Lu₃Cu₄Ge₄ (Immm), r2SCAN structure, axes a < b < c | HSE06 + Boltzmann transport with a constant relaxation time (remark: the same calculation in r2SCAN missed its lab check on Hall coefficients for a constant mean free path; a component's sign depends on the scattering that is assumed; so anisotropic that a polycrystal's value can lie far from the mean) | ordinary weak-field Hall coefficient at 295 K (negative if electron-like) (field along a): 6.29 ×10⁻¹⁰ m³/C | ordinary weak-field Hall coefficient at 295 K (negative if electron-like) (field along b): 1.10 ×10⁻¹⁰ m³/C | ordinary weak-field Hall coefficient at 295 K (negative if electron-like) (field along c): 9.39 ×10⁻¹⁰ m³/C | ordinary weak-field Hall coefficient at 295 K (negative if electron-like) (averaged over directions): 5.59 ×10⁻¹⁰ m³/C
gaseous NbBr4⁻, triplet, anion of: niobium tetrabromide | B2GP-PLYP-D3(BJ)//ωB97X-D3(BJ) (remark: the singlet is spin-contaminated, so the true gap is probably about twice this) | electronic energy of the singlet relative to the triplet: 0.37 eV
amorphous InGaZnO₄ generated with a cooling rate of 3 K/ps, Ga atom (bonded to 4 O at 1.81 to 1.88 Å), defect-free, quenched sample 1 | LAK on r2SCAN geometries (remark: such values missed their lab check; a learned potential made the glass) | quadrupole coupling C_Q of ⁷¹Ga: -12.6 MHz
amorphous In-Ga-Zn oxide (In:Ga:Zn = 4:2:3), metal with a share of the trapped electrons at interstitial H (charge -1; with two electrons trapped on metals) | LAK ΔSCF on r2SCAN geometries (remark: not checked against measurements; a learned potential made the glass; some sites include a lasting rearrangement of the glass; most sites are probably less stable than at charge +1) | scatter (1σ) of the core-level Ga 2p binding-energy shift (over 4 sites where that is Ga): 0.23 eV
(111) face of Si with one Si–H bond per top-layer atom, ordered monolayer of the alkene C14H12 (Si-H* + R-CH=CH2 → Si-CH2CH2R*, R = biphenyl-4-yl), 3.13 molecules per nm², 2 per cell | BEEF-vdW on rev-vdW-DF2 geometries (remark: this kind of calculation missed its lab check; such changes were mostly too negative) | change in work function on coating (the step in the vacuum level, with no band bending): -0.36 eV
the gas-phase dissociative electron attachment e⁻ + BBr2 → BBr⁻ + Br | ωB97M-V//ωB97X-D3(BJ) (remark: not checked against measurements) | thermochemical threshold energy at 0 K: 2.49 eV
a-In-Ga-O (In:Ga = 1:1) containing an H_i defect, 180-atom sample no. 3 | HSE06 (relaxed in HSE06) (remark: a learned potential made the glass; the activation energy is too high, to judge by measurements) | long-range migration barrier from the deepest site (charge +1): 1.51 eV
ScNi2Ga (Fm-3m) | PBEsol + Boltzmann transport with electron-phonon scattering (remark: the same calculation in r2SCAN missed its lab check) | phonon-limited resistivity at 295 K: 19.4 μΩ cm | electron mean free path at 295 K, as ρλ over the phonon-limited resistivity: 4.46 nm
three-Ga-backed N dangling-bond trap near SiO₂ on polar-face GaN, 1.0 Å into the GaN from interface 2, the N face, (000-1), of GaN against SiO2 | HSE06 (remark: one site in one model; this method failed its lab check on Si and SiC) | transition level above valence band of GaN (0/-1): 1.68 eV
uncovered (111) face of rhodium, surface Rh atom (bonded to H and 9 Rh, and to C of the adsorbate; 0.1 Å above the adsorbate-free surface's top heavy atom) beside reacted ZnEt2 (split into C2H5Zn (on Rh) and C2H5 (on Rh)), coverage 1.01 per nm² | RPBE ΔSCF on r2SCAN+rVV10 geometries (remark: its lab check passed, but had no case like this; other products may be lower) | core-level Rh 3d5/2 binding energy (from the Fermi level, calibrated to one measured line): 306.99 eV | core-level Rh 3d5/2 binding-energy shift (relative to the substrate's own line): -0.23 eV
ZrO₂ (polar orthorhombic Pca2₁) doped with Ba on 3.12% of the cation sublattice and charge-balanced by vacancies on 1.56% of O sites, (111) film at -3% biaxial strain, one quasi-random Zr31BaO63 cell, single domain, axis 1 the long one and 3 along the polarization as counted from fluorite | PBEsol (remark: not checked against measurements) | elastic constant C11: 398 GPa | elastic constant C22: 345 GPa | elastic constant C33: 320 GPa | elastic constant C23: 111 GPa | elastic constant C13: 129 GPa | elastic constant C12: 168 GPa
cyclo[C(CH₂CH₃)CH₂CH₂CH₂CH₂CH]* → cyclo[C(CH₂CH₃)CH₂CH₂CH₂CHCH]* + H* on Ru(0001) | r2SCAN+rVV10//rev-vdW-DF2 (remark: the same calculation in rev-vdW-DF2 missed its lab check) | activation barrier from the adsorbed reactant: 0.12 eV | energy of the transition state relative to the gas-phase reactant: -1.81 eV
SiH4 adsorbed on bare α-Al2O3(1-102), coverage 0.82 per nm², intact | r2SCAN+rVV10 | deformation energy of the surface: 0.70 eV | deformation energy of the adsorbate: 1.94 eV | interaction energy of the deformed adsorbate and surface: -3.54 eV | nonlocal dispersion term of the adsorption energy: -0.22 eV | zero-point energy change on adsorption: 0.11 eV | highest harmonic wavenumber of the adsorbate: 2242 cm-1
amorphous indium gallium zinc oxide with an atomic ratio of In:Ga:Zn = 1:3:6, Ga atom (bonded to 4 O; 3.67 Å from the defect) at an O vacancy (charge +2; the missing O was bonded to 1 Ga and 2 Zn; nearest metals Ga at 1.8 Å, Zn at 2.6 Å, Zn at 3.0 Å, Zn at 3.3 Å and Zn at 3.5 Å) | r2SCAN (remark: such values missed their lab check; a learned potential made the glass; includes a lasting rearrangement of the glass) | quadrupole coupling C_Q of ⁷¹Ga: -11.3 MHz | field-gradient asymmetry η: 0.62
single In atom on freestanding 1H-WSe₂ monolayer with one Se vacancy in the top Se layer, where it lands from above | r2SCAN+rVV10 | Bader charge of In: 0.45 e | Hirshfeld moment of In: 0.05 μB | net spin moment: 1 μB | shortest In-W distance: 3.31 Å
amorphous HfO2 with 6.7 OH per nm², reaction O-H* + Ru(EtCp)2 → O-Ru(EtCp)* + EtCpH (Ru(EtCp)2 = bis(ethylcyclopentadienyl)ruthenium) at a full inhibitor layer of aniline (bound by aniline + OH* → C6H6N* + H2O; 4.2 per nm²), 1.19 nm² cell, gas at 10 Pa | transition-state theory on HSE06-D3(BJ)//r2SCAN+rVV10 (remark: not checked against measurements; from a constrained structure, not a true saddle; one patch of a glass that a learned potential made; with estimated vibrations) | Arrhenius activation energy of the reaction from the adsorbed state (250 °C): 5.72 eV | log10 of the rate constant of the reaction from the adsorbed state in s⁻¹ (250 °C): -42.6 | log10 of the reaction probability per collision (250 °C): -53.9
ZrO₂:Al,Ge (P21/c monoclinic), Al on 12.5% and Ge on 6.25% of cation sites, compensating vacancies on 3.12% of O sites, stress-free, one quasi-random Zr26Al4Ge2O62 cell | HSE06 (remark: not checked against measurements) | mean optical permittivity: 4.26
aqueous deprotonation with ligand loss [Ag(C₂H₃N₃)(H₂O)₂]⁺ → [Ag(C₂H₂N₃)(H₂O)] + H₂O + H⁺, ligand, in any protonation state: 1,2,4-triazole | r2SCAN-D4/SMD//B3LYP-D4 with no outer waters and a literature proton hydration energy (remark: the same calculation in ωB97M-V/SMD missed its lab check; the method's mean absolute error on like measurements is 4.0 log units) | pKa at 25 °C: 7.5
isolated neutral Na–Ar atom pair, lowest electronic state found, relative to the separate atoms | scalar-relativistic Hartree-Fock (remark: not checked against measurements) | interaction energy (2.6 Å apart): 0.357 eV | interaction energy (2.8 Å apart): 0.253 eV | interaction energy (3 Å apart): 0.189 eV | interaction energy (3.25 Å apart): 0.135 eV
the aqueous cleavage of the Si-N bond of Si(NH2)3-NHSi(NH2)3 (a cluster model of silicon nitride) by acid hydrolysis with H3O⁺, 3 further explicit waters, etchant at 1 mol/L, associative path | PBE0-D3(BJ)/SMD//B3LYP-D4 (remark: this method missed its lab check; in ωB97M-V/SMD it lies below a neighboring minimum, so is no barrier from that side) | Gibbs energy of the second transition state relative to the separated reactants (H transfer, 25 °C): -49.2 kJ/mol | Gibbs energy of the fourth transition state relative to the separated reactants (2 H transfers, 25 °C): -45.2 kJ/mol | Gibbs energy of the fifth transition state relative to the separated reactants (H transfer, 25 °C): -41.3 kJ/mol
restructured pre-fluorinated m-ZrO₂(1̄11) carrying F, after O-to-F exchange of 2.3 O nm⁻² at 2 F per O removed, reaction O(surface) + F2(g) → 2 F(surface) + 1/2 O2(g), 1.33 nm² cell | RPBE//r2SCAN+rVV10 (remark: not checked against measurements; a rebuilt layer, which a real surface needn't reach) | mean reaction energy (from zero up to this coverage): -4.14 eV
pristine (0001) facet of β-phase Si₃N₄, Al atom (bonded to 2 C and Cl, and to N of the surface) of intact adsorbed AlMe2Cl, coverage 0.67 per nm² | r2SCAN+rVV10 (remark: the surface is metastable, as it has a lower form; at best metastable, as a reacted form is lower) | shortest bond length Al-C: 1.92 Å | longest bond length Al-C: 2.22 Å | bond length Al-Cl: 2.40 Å | bond length Al-N (to the surface): 1.79 Å | height above the adsorbate-free surface's top heavy atom: 1.5 Å
pre-reaction complex for the gas-phase abstraction reaction RhH(CO)₄ + CH₃ → Rh(CO)₄ + CH₄, doublet | PBE0-D3(BJ)//ωB97X-D3(BJ) (remark: not checked against measurements) | enthalpy at 298 K relative to the separated reactants: -1.1 kJ/mol
Si0.5Ge0.5(100)-(2×1), with one Cl on each dimer atom, etch step (*Ge)2(*SiCl)GeCl + H(g) → (*Ge)(*SiCl)GeHCl + *Ge• (H• breaking the Ge-Ge back bond), at a site with one Ge that starts bonded to Cl at 2.16, Ge at 2.44, Ge at 2.45 and Si at 2.47 Å, whose 2.45 Å bond breaks, 1.22 nm² cell | r2SCAN+rVV10 (remark: one random arrangement of the alloy) | length of the new Ge-H bond in the product: 1.54 Å